DFT results

Formula; Symmetry; Method; Mixing enthalpy with respect to Imma ZnGaAlO₄ and Imma MgGaAlO₄ [meV per atom]
MgZnGa₂Al₂O₈; Imm2, No. 44; WC; -1.690